Relaxed structures from a DFT study of SiH3Cl adsorbed on bare monoclinic HfO2(-111)

They can include metastable forms and reference structures, such as a clean host or a free molecule. Learned potentials proposed many of the starting structures, and made any amorphous part.

A slab (ClH3Hf36O72Si), relaxed in r2SCAN+rVV10 with the first 36 atoms held:
113
Lattice="11.8704 0 0 -4.9449 11.0328 0 0 0 26" pbc="T T F"
O 7.925 3.174 5
O 2.319 6.852 5
O -3.286 10.529 5
O 10.59 0.415 5.448
O 4.985 4.093 5.448
O -0.62 7.771 5.448
O 4.385 0.5 5.553
O -1.22 4.177 5.553
O 5.045 7.855 5.553
O 8.164 0.628 5.949
Hf 9.442 2.306 5.904
O 2.559 4.306 5.949
Hf 3.837 5.984 5.904
O -3.046 7.983 5.949
Hf -1.768 9.662 5.904
O 1.771 1.988 6.135
O 8.036 5.665 6.135
O 2.431 9.343 6.135
Hf 3.791 2.556 6.16
Hf -1.815 6.234 6.16
Hf 4.451 9.911 6.16
Hf 6.25 0.095 6.445
Hf 0.579 0.316 6.425
Hf 0.645 3.773 6.445
Hf 6.844 3.994 6.425
Hf 6.91 7.45 6.445
Hf 1.239 7.671 6.425
O 5.826 2.099 6.943
O 0.221 5.776 6.943
O 6.486 9.454 6.943
O -0.571 2.208 7.154
O 5.695 5.886 7.154
O 0.089 9.564 7.154
O 8.513 3.061 7.492
O 2.908 6.738 7.492
O -2.697 10.416 7.492
O 3.735 2.902 8.126
O -1.871 6.57 8.14
O 4.402 10.248 8.131
O 6.639 0.173 8.492
O 1.024 3.851 8.504
O 7.308 7.541 8.501
O 0.233 0.27 8.735
O 6.491 3.943 8.731
O 0.888 7.62 8.736
Hf 5.478 2.021 9.026
Hf 6.155 9.371 9.032
Hf -0.129 5.715 9.071
O 4.211 0.431 9.18
O -1.393 4.1 9.228
O 4.867 7.794 9.176
Hf -0.294 2.244 9.285
Hf 5.987 5.933 9.263
Hf 0.376 9.594 9.274
Hf 8.527 3.53 9.479
Hf 2.928 7.208 9.503
Hf -2.67 10.89 9.483
O 9.629 1.665 9.553
O 4.052 5.355 9.579
O -1.565 9.037 9.583
Hf 8.374 0.069 9.735
Hf 2.769 3.779 9.732
Hf -2.805 7.424 9.783
O 2.424 9.189 10.048
O 1.771 1.848 10.055
O 8.027 5.512 10.05
O 7.201 1.896 10.272
O 1.624 5.59 10.282
O -3.985 9.289 10.286
O 4.513 2.877 10.636
O -1.09 6.552 10.683
O 5.193 10.249 10.65
O 6.029 6.488 11.246
O -0.283 2.63 11.322
O 0.409 10.112 11.274
O 8.797 3.503 11.575
O 3.243 7.246 11.628
O -2.398 10.96 11.607
O 8.046 0 11.834
O 2.442 3.695 11.823
O -3.169 7.405 11.871
Hf 1.47 1.77 12.268
Hf 7.566 1.972 12.318
Hf 7.639 5.487 12.304
Hf 2.063 9.118 12.326
Hf -3.603 9.398 12.336
Hf 2.066 5.681 12.382
O 0.876 7.429 12.494
Hf 4.477 3.238 12.6
O 6.487 3.793 12.572
Hf 5.132 10.577 12.618
O 0.227 0.18 12.722
Hf -1.397 3.429 12.812
Hf -1.159 6.956 12.772
O 6.364 8.874 12.839
O 5.703 1.481 12.885
O 0.07 5.042 12.887
Hf 5.089 7.181 12.854
Hf -0.523 10.825 12.88
O -2.379 5.316 13.143
O 4.005 5.279 13.118
O -1.745 9.027 13.223
O 9.463 1.623 13.251
O 3.28 1.686 13.301
O 3.932 9.047 13.311
O 6.607 6.307 13.749
O 0.57 2.801 13.802
O 0.988 9.927 13.756
H 1.872 5.001 14.322
Si 0.449 4.334 14.55
H -1.116 4.05 14.709
Cl -0.441 6.678 15.199
H 0.724 4.118 15.99

A slab (ClH3Hf36O72Si), relaxed in r2SCAN+rVV10 with the first 36 atoms held:
113
Lattice="11.8704 0 0 -4.9449 11.0328 0 0 0 26" pbc="T T F"
O 7.925 3.174 5
O 2.319 6.852 5
O -3.286 10.529 5
O 10.59 0.415 5.448
O 4.985 4.093 5.448
O -0.62 7.771 5.448
O 4.385 0.5 5.553
O -1.22 4.177 5.553
O 5.045 7.855 5.553
O 8.164 0.628 5.949
Hf 9.442 2.306 5.904
O 2.559 4.306 5.949
Hf 3.837 5.984 5.904
O -3.046 7.983 5.949
Hf -1.768 9.662 5.904
O 1.771 1.988 6.135
O 8.036 5.665 6.135
O 2.431 9.343 6.135
Hf 3.791 2.556 6.16
Hf -1.815 6.234 6.16
Hf 4.451 9.911 6.16
Hf 6.25 0.095 6.445
Hf 0.579 0.316 6.425
Hf 0.645 3.773 6.445
Hf 6.844 3.994 6.425
Hf 6.91 7.45 6.445
Hf 1.239 7.671 6.425
O 5.826 2.099 6.943
O 0.221 5.776 6.943
O 6.486 9.454 6.943
O -0.571 2.208 7.154
O 5.695 5.886 7.154
O 0.089 9.564 7.154
O 8.513 3.061 7.492
O 2.908 6.738 7.492
O -2.697 10.416 7.492
O 3.735 2.875 8.131
O -1.868 6.569 8.13
O 4.39 10.248 8.134
O 6.637 0.173 8.505
O 1.029 3.863 8.493
O 7.294 7.533 8.497
O 0.224 0.261 8.729
O 6.491 3.935 8.735
O 0.892 7.625 8.733
Hf 5.5 2.021 9.044
Hf -0.123 5.697 9.032
Hf 6.136 9.38 9.03
O -1.402 4.114 9.199
O 4.879 7.781 9.21
O 4.226 0.424 9.255
Hf -0.283 2.245 9.262
Hf 5.981 5.912 9.275
Hf 0.367 9.593 9.301
Hf 8.527 3.524 9.517
Hf 2.934 7.206 9.481
Hf -2.678 10.886 9.486
O 9.652 1.675 9.578
O 4.03 5.354 9.553
O -1.581 9.023 9.553
Hf 2.766 3.758 9.738
Hf -2.842 7.424 9.739
Hf 8.374 0.1 9.757
O 1.772 1.83 10.031
O 8.027 5.508 10.039
O 2.435 9.192 10.064
O 7.223 1.909 10.305
O 1.615 5.606 10.275
O -3.995 9.269 10.273
O 4.529 2.928 10.626
O -1.073 6.584 10.643
O 5.175 10.239 10.643
O -0.208 2.801 11.237
O 5.987 6.339 11.297
O 0.373 9.925 11.343
O 8.769 3.571 11.649
O 3.201 7.259 11.606
O -2.388 10.904 11.605
O 2.441 3.697 11.82
O -3.194 7.333 11.822
O 3.076 11.011 11.844
Hf 1.381 1.803 12.328
Hf 2.008 5.687 12.336
Hf 2.134 9.084 12.269
Hf -3.624 9.327 12.32
Hf 7.62 1.959 12.446
Hf 7.672 5.428 12.356
O 0.235 0.101 12.604
Hf 4.468 3.203 12.599
Hf -1.132 6.904 12.612
Hf 5.134 10.576 12.613
O 5.618 1.403 12.681
O 6.481 3.738 12.733
O 0.906 7.498 12.747
Hf -1.185 3.49 12.823
O 0.103 5.176 12.808
O 6.362 8.81 12.841
Hf -0.681 10.841 12.829
Hf 5.082 7.12 12.892
O 9.681 1.599 12.961
O 3.865 5.296 13.228
O -1.741 8.931 13.19
O 3.23 1.692 13.272
O -2.324 5.366 13.31
O 3.931 8.999 13.31
O 0.332 2.632 13.748
O 6.604 6.269 13.784
O 1.127 10.085 13.835
H -0.757 10.745 14.876
Cl 7.883 0.951 14.964
Si 0.815 10.976 15.218
H 5.402 1.346 15.551
H 1.007 10.156 16.426

A slab (ClH3Hf36O72Si), relaxed in r2SCAN+rVV10 with the first 36 atoms held:
113
Lattice="11.8704 0 0 -4.9449 11.0328 0 0 0 26" pbc="T T F"
O 7.925 3.174 5
O 2.319 6.852 5
O -3.286 10.529 5
O 10.59 0.415 5.448
O 4.985 4.093 5.448
O -0.62 7.771 5.448
O 4.385 0.5 5.553
O -1.22 4.177 5.553
O 5.045 7.855 5.553
O 8.164 0.628 5.949
Hf 9.442 2.306 5.904
O 2.559 4.306 5.949
Hf 3.837 5.984 5.904
O -3.046 7.983 5.949
Hf -1.768 9.662 5.904
O 1.771 1.988 6.135
O 8.036 5.665 6.135
O 2.431 9.343 6.135
Hf 3.791 2.556 6.16
Hf -1.815 6.234 6.16
Hf 4.451 9.911 6.16
Hf 6.25 0.095 6.445
Hf 0.579 0.316 6.425
Hf 0.645 3.773 6.445
Hf 6.844 3.994 6.425
Hf 6.91 7.45 6.445
Hf 1.239 7.671 6.425
O 5.826 2.099 6.943
O 0.221 5.776 6.943
O 6.486 9.454 6.943
O -0.571 2.208 7.154
O 5.695 5.886 7.154
O 0.089 9.564 7.154
O 8.513 3.061 7.492
O 2.908 6.738 7.492
O -2.697 10.416 7.492
O 3.736 2.893 8.128
O -1.873 6.577 8.133
O 4.403 10.265 8.125
O 6.637 0.187 8.497
O 1.034 3.854 8.498
O 7.303 7.537 8.498
O 0.228 0.269 8.736
O 6.492 3.945 8.726
O 0.886 7.625 8.738
Hf 5.484 2.02 9.029
Hf -0.12 5.709 9.023
Hf 6.161 9.377 9.04
O 4.21 0.43 9.194
O -1.391 4.105 9.184
O 4.875 7.786 9.165
Hf -0.292 2.244 9.282
Hf 5.981 5.926 9.27
Hf 0.374 9.61 9.297
Hf 8.534 3.548 9.486
Hf 2.936 7.23 9.499
Hf -2.677 10.86 9.492
O 9.653 1.673 9.604
O 4.042 5.354 9.577
O -1.559 9.023 9.578
Hf 8.372 0.074 9.733
Hf 2.775 3.776 9.727
Hf -2.851 7.45 9.768
O 8.024 5.519 10.047
O 2.419 9.203 10.046
O 1.774 1.825 10.052
O 7.224 1.932 10.277
O 1.618 5.603 10.271
O -3.979 9.282 10.287
O 4.523 2.895 10.629
O -1.098 6.539 10.636
O 5.128 10.185 10.623
O -0.207 2.79 11.299
O 6.008 6.445 11.271
O 0.423 10.129 11.303
O 8.866 3.578 11.598
O 3.244 7.248 11.605
O -2.357 10.948 11.624
O 8.052 0.024 11.839
O 2.428 3.679 11.811
O -3.203 7.377 11.854
Hf 1.516 1.709 12.217
O 0.158 0.186 12.333
Hf 7.604 2.009 12.322
Hf 7.668 5.51 12.343
Hf 2.026 5.675 12.322
Hf 2.068 9.15 12.351
Hf -3.556 9.394 12.45
Hf 4.494 3.259 12.591
O 6.511 3.815 12.574
Hf -1.098 6.886 12.59
O 0.918 7.442 12.617
Hf 5.138 10.591 12.578
Hf -1.269 3.518 12.796
O 5.726 1.497 12.885
O 0.137 5.089 12.903
Hf 5.077 7.195 12.861
O 6.371 8.878 12.854
Hf -0.537 10.817 12.947
O -1.525 8.847 12.978
O 9.506 1.658 13.211
O 3.884 5.286 13.21
O 3.304 1.752 13.261
O -2.329 5.342 13.295
O 3.934 9.042 13.31
O 0.332 2.47 13.848
O 6.587 6.302 13.768
O 1.017 9.958 13.797
Cl -2.998 10.518 14.694
H 11.103 0.619 15.34
Si -0.176 1.98 15.336
H -1.279 2.955 15.641
H 0.887 2.108 16.352

A slab (ClH3Hf36O72Si), relaxed in r2SCAN+rVV10 with the first 36 atoms held:
113
Lattice="11.8704 0 0 -4.9449 11.0328 0 0 0 26" pbc="T T F"
O 7.925 3.174 5
O 2.319 6.852 5
O -3.286 10.529 5
O 10.59 0.415 5.448
O 4.985 4.093 5.448
O -0.62 7.771 5.448
O 4.385 0.5 5.553
O -1.22 4.177 5.553
O 5.045 7.855 5.553
O 8.164 0.628 5.949
Hf 9.442 2.306 5.904
O 2.559 4.306 5.949
Hf 3.837 5.984 5.904
O -3.046 7.983 5.949
Hf -1.768 9.662 5.904
O 1.771 1.988 6.135
O 8.036 5.665 6.135
O 2.431 9.343 6.135
Hf 3.791 2.556 6.16
Hf -1.815 6.234 6.16
Hf 4.451 9.911 6.16
Hf 6.25 0.095 6.445
Hf 0.579 0.316 6.425
Hf 0.645 3.773 6.445
Hf 6.844 3.994 6.425
Hf 6.91 7.45 6.445
Hf 1.239 7.671 6.425
O 5.826 2.099 6.943
O 0.221 5.776 6.943
O 6.486 9.454 6.943
O -0.571 2.208 7.154
O 5.695 5.886 7.154
O 0.089 9.564 7.154
O 8.513 3.061 7.492
O 2.908 6.738 7.492
O -2.697 10.416 7.492
O 3.74 2.893 8.13
O -1.871 6.586 8.133
O 4.397 10.26 8.122
O 6.635 0.18 8.499
O 1.036 3.864 8.495
O 7.302 7.533 8.499
O 0.218 0.263 8.735
O 6.499 3.948 8.732
O 0.89 7.629 8.731
Hf 5.488 2.024 9.03
Hf -0.126 5.709 9.025
Hf 6.161 9.375 9.04
O 4.214 0.431 9.217
O -1.395 4.111 9.167
O 4.876 7.778 9.165
Hf -0.276 2.246 9.28
Hf 5.984 5.922 9.275
Hf 0.357 9.61 9.293
Hf 8.543 3.552 9.501
Hf 2.943 7.202 9.47
Hf -2.695 10.881 9.504
O 9.658 1.673 9.609
O 4.04 5.35 9.578
O -1.562 9.03 9.575
Hf 8.38 0.095 9.72
Hf 2.762 3.752 9.74
Hf -2.849 7.456 9.77
O 1.774 1.835 10.034
O 2.416 9.187 10.049
O 8.033 5.526 10.057
O 7.224 1.927 10.276
O 1.622 5.611 10.272
O -3.983 9.277 10.284
O 4.537 2.901 10.634
O -1.089 6.56 10.637
O 5.102 10.166 10.615
O -0.207 2.838 11.254
O 6.015 6.424 11.283
O 0.43 10.087 11.337
O 8.832 3.58 11.613
O 3.248 7.279 11.594
O -2.335 10.918 11.62
O 8.03 0.004 11.823
O 2.44 3.696 11.822
O -3.19 7.386 11.867
O 0.145 0.168 12.235
Hf 2.16 9.076 12.205
Hf 1.4 1.787 12.35
Hf 7.617 2.003 12.33
Hf 7.704 5.475 12.344
Hf 2.03 5.685 12.322
Hf -3.575 9.396 12.452
Hf 4.495 3.252 12.593
O 6.509 3.791 12.642
Hf -1.097 6.897 12.596
O 0.941 7.492 12.638
Hf 5.137 10.615 12.563
Hf -1.177 3.495 12.849
O 5.716 1.44 12.871
O 0.148 5.161 12.881
Hf 5.113 7.175 12.881
O 6.357 8.887 12.878
Hf -0.65 10.854 12.859
O -1.505 8.873 13.026
O 9.514 1.612 13.165
O 3.313 1.736 13.236
O 3.895 5.307 13.204
O -2.313 5.357 13.311
O 3.901 9.053 13.321
O 0.303 2.565 13.762
O 6.615 6.295 13.774
O 1.076 9.967 13.878
Cl -3.08 10.569 14.653
H 7.712 0.601 14.886
Si 1.693 10.657 15.236
H 5.54 0.366 15.909
H 2.255 9.634 16.145

A slab (ClH3Hf36O72Si), relaxed in r2SCAN+rVV10 with the first 36 atoms held:
113
Lattice="11.8704 0 0 -4.9449 11.0328 0 0 0 26" pbc="T T F"
O 7.925 3.174 5
O 2.319 6.852 5
O -3.286 10.529 5
O 10.59 0.415 5.448
O 4.985 4.093 5.448
O -0.62 7.771 5.448
O 4.385 0.5 5.553
O -1.22 4.177 5.553
O 5.045 7.855 5.553
O 8.164 0.628 5.949
Hf 9.442 2.306 5.904
O 2.559 4.306 5.949
Hf 3.837 5.984 5.904
O -3.046 7.983 5.949
Hf -1.768 9.662 5.904
O 1.771 1.988 6.135
O 8.036 5.665 6.135
O 2.431 9.343 6.135
Hf 3.791 2.556 6.16
Hf -1.815 6.234 6.16
Hf 4.451 9.911 6.16
Hf 6.25 0.095 6.445
Hf 0.579 0.316 6.425
Hf 0.645 3.773 6.445
Hf 6.844 3.994 6.425
Hf 6.91 7.45 6.445
Hf 1.239 7.671 6.425
O 5.826 2.099 6.943
O 0.221 5.776 6.943
O 6.486 9.454 6.943
O -0.571 2.208 7.154
O 5.695 5.886 7.154
O 0.089 9.564 7.154
O 8.513 3.061 7.492
O 2.908 6.738 7.492
O -2.697 10.416 7.492
O 3.741 2.894 8.129
O -1.871 6.588 8.134
O 4.397 10.258 8.123
O 6.636 0.179 8.498
O 1.035 3.865 8.494
O 7.304 7.534 8.501
O 0.218 0.263 8.735
O 6.497 3.947 8.732
O 0.89 7.63 8.733
Hf 5.488 2.024 9.029
Hf -0.128 5.71 9.027
Hf 6.162 9.375 9.04
O 4.212 0.432 9.209
O -1.394 4.11 9.167
O 4.877 7.779 9.166
Hf -0.276 2.248 9.279
Hf 5.985 5.923 9.275
Hf 0.357 9.612 9.294
Hf 8.544 3.552 9.502
Hf 2.943 7.202 9.47
Hf -2.693 10.885 9.503
O 9.658 1.672 9.607
O 4.041 5.35 9.579
O -1.56 9.032 9.583
Hf 8.382 0.095 9.718
Hf 2.763 3.753 9.736
Hf -2.847 7.453 9.775
O 1.769 1.839 10.03
O 2.418 9.187 10.049
O 8.031 5.523 10.055
O 7.225 1.926 10.272
O 1.623 5.609 10.269
O -3.98 9.28 10.287
O 4.535 2.895 10.635
O -1.096 6.55 10.643
O 5.109 10.172 10.618
O -0.216 2.829 11.26
O 6.013 6.424 11.282
O 0.449 10.119 11.332
O 8.837 3.575 11.613
O 3.247 7.281 11.593
O -2.341 10.941 11.618
O 8.03 0.002 11.821
O 2.437 3.696 11.816
O -3.204 7.374 11.867
Hf 2.163 9.085 12.198
O 0.148 0.167 12.265
Hf 1.401 1.792 12.347
Hf 7.611 2.001 12.325
Hf 7.703 5.474 12.346
Hf 2.029 5.681 12.317
Hf -3.572 9.398 12.443
Hf 4.494 3.257 12.593
O 6.505 3.788 12.631
Hf -1.104 6.894 12.607
O 0.94 7.488 12.595
Hf 5.136 10.611 12.571
O 5.729 1.425 12.89
Hf -1.18 3.494 12.859
O 0.148 5.157 12.885
Hf 5.114 7.176 12.879
O 6.362 8.884 12.888
Hf -0.648 10.87 12.854
O -1.519 8.878 12.953
O 9.481 1.603 13.197
O 3.313 1.75 13.238
O 3.894 5.302 13.199
O -2.317 5.351 13.318
O 3.907 9.05 13.304
O 0.3 2.56 13.766
O 6.61 6.288 13.774
O 0.953 9.838 13.924
Cl -2.995 10.547 14.659
H -0.267 7.803 15.058
Si 0.81 8.83 15.221
H 2.084 8.091 15.408
H 0.487 9.63 16.424
